crystal & space group & case & functional & remark & result \\
\hline
LaIrIn₂ & Pbcm, #57 & - & r²SCAN & - & shear modulus 30 GPa; Young's modulus E 80 GPa \\
NaLu₂F₇ & R-3m, #166 & - & r²SCAN & - & shear modulus 38 GPa; Young's modulus E 97 GPa \\
AgCu₂PS₄ & Pmn2₁, #31 & - & DD-r2SCANH with spin-orbit coupling & - & DD-r2SCANH minimum direct gap minus fundamental gap 0.15 eV \\
Mn5CrO8 & C2/m & - & Boltzmann equation in r2SCAN & without scattering by spins & lattice thermal conductivity anisotropy ratio κ_max/κ_min at room temperature (BTE, r2SCAN) 1.24; lattice thermal conductivity along the least conductive direction at room temperature (BTE, r2SCAN) 10.56 W m-1 K-1; average lattice thermal conductivity at room temperature (r2SCAN) 11.98 W m-1 K-1 \\
Ca₂La₂MgTi₃O₁₂ & P1, #1 & - & r²SCAN & - & mean atomic volume 12 Å³ per atom \\
Pd13Ge2 & P-1 & - & r2SCAN, with independent particles & - & film k at 248 nm 1.85; Re(ñ) of the film at 248 nm 1.53 \\
Ba₂CoGe₂O₇ & P-42₁m, #113 & - & r2SCAN+U & - & density ρ 5.00 g/cm³; energy relative to the most stable decomposition products -21 meV/atom \\
Rb₂TiTeS₂ & Cmcm, #63 & (111) surface & r2SCAN+rVV10 & - & IP 4.4 eV \\
LaSbO4 & Pbcn & temperature: 300 & HSE06 & - & HSE06 BTE lattice thermal conductivity κL in the best-conducting direction at room temperature 4.25 W m-1 K-1; isotropic average of κl at room temperature in the absence of isotopic disorder (HSE06 Boltzmann transport calculation) 3.53 W m-1 K-1; fraction of the scattering of heat-carrying phonons arising from four-phonon (4ph) processes in an HSE06 Boltzmann transport calculation at room temperature 4.6 %; MFP below which phonons contribute 50% of κ_lat at room temperature (HSE06, BTE) 15.7 nm; 300 K lattice thermal conductivity (LTC) along a from the Peierls–Boltzmann equation using HSE06 3.86 W m-1 K-1; b-axis lattice thermal conductivity at room temperature (HSE06, phonon BTE) 2.44 W m-1 K-1 \\
Ba2ZnWO6 & Fm-3m & temperature: 300 & HSE06 & - & HSE06 BTE lattice thermal conductivity κL in the best-conducting direction at room temperature 3.98 W m-1 K-1; isotropic average of κl at room temperature in the absence of isotopic disorder (HSE06 Boltzmann transport calculation) 4.00 W m-1 K-1; fraction of the scattering of heat-carrying phonons arising from four-phonon (4ph) processes in an HSE06 Boltzmann transport calculation at room temperature 12.8 %; MFP below which phonons contribute 50% of κ_lat at room temperature (HSE06, BTE) 8.2 nm; 300 K lattice thermal conductivity (LTC) along a from the Peierls–Boltzmann equation using HSE06 3.98 W m-1 K-1; b-axis lattice thermal conductivity at room temperature (HSE06, phonon BTE) 3.98 W m-1 K-1 \\
Sc6As5Se & C2/m & - & isotropic Eliashberg theory in r2SCAN & - & superconducting transition temperature from isotropic Eliashberg theory 0.0 K \\
BaScPd₂ & Pmmn, #59 & - & G₀W₀@r2SCAN & - & hot-electron lifetime at 2 eV (G0W0) 3.25 fs; inelastic mean free path (IMFP) of 2 eV electrons from G₀W₀ 0.6 nm; inelastic mean free path (IMFP) of 5 eV electrons from G₀W₀ 0.3 nm; G0W0 hole lifetime at 2 eV 7.7 fs; hot-hole inelastic mean free path λh at 2 eV from one-shot GW 1.4 nm \\
K₂MgGeTe₄ & I-42m, #121 & - & r2SCAN+rVV10 & - & mean atomic volume 33 Å³ per atom \\
pseudowollastonite-type barium metagermanate & C2/c, #15 & - & r2SCANh & - & formation energy per atom -2.5 eV/atom \\
DyNi₆Si₄ & P-6m2, #187 & - & r²SCAN & - & intermediate-to-maximum principal plasma frequency ratio 0.75; solar absorptance of a flat surface 46 %; luminous transmittance in daylight (10 nm film) 28 %; Q_LSP (−ε′/ε″) at 633 nm 0.00; reflectance (633 nm) 50 %; absolute reflectance anisotropy between polarizations at 633 nm 1 points \\
CeRh₂Si & Cmcm, #63 & (010) surface & r²SCAN & - & γ_surf 1.3 J m⁻² \\
Ba₂Ag₂Te₃ & C2/m, #12 & - & r²SCAN & - & density ρ 6.11 g/cm³; energy relative to the most stable decomposition products 33 meV/atom; cohesive energy 3.61 eV/atom \\
Ca2Ti3O8 & C2/m & temperature: 300, grain: 20 & Boltzmann equation in PET-MAD, on a structure that the potential relaxed and DFT didn't & - & mean LTC in 20 nm grains at room temperature from Boltzmann transport calculations using a machine-learned force field 2.37 W m-1 K-1 \\
Mn2As & P4/nmm & - & r²SCAN & - & formation energy per atom -0.4 eV/atom \\
Pb₄Hf₃TeO₁₃ & R3m, #160 & (10-17) surface & r²SCAN & - & γ_surf 1.0 J m⁻² \\
RbCu2TaS4 & Ama2 & - & r2SCAN's bands fitted to HSE06's (with spin-orbit coupling) & - & electronic band gap used (HSE06 hybrid functional, spin-orbit effects included) 3.14 eV \\
Sc₂WC₂ & P-3m1, #164 & spin-orbit: if heavy & Eliashberg theory (on r2SCAN's linear response, with PBEsol's spin-orbit correction) & - & superconducting transition temperature from isotropic Eliashberg theory 0.0 K; anisotropic Migdal–Eliashberg critical temperature Tc (r²SCAN, SOC-corrected where applicable) 0.2 K; total EPC strength 0.33; logarithmic average phonon frequency ω_log in r2SCAN, including any spin-orbit correction 20.4 meV; Sommerfeld coefficient γ (r2SCAN, SOC-corrected where applicable) 3.51 mJ/(mol K²); λ⟨ω²⟩ (r2SCAN, with any SOC correction) 457 meV² \\
Ga2AlN3 & Imm2 & - & r2SCAN+rVV10 & - & mean atomic volume 11 Å³ per atom \\
Be₂GeSiP₄ & I-4, #82 & (110) surface & r²SCAN & - & γ_surf 1.2 J m⁻² \\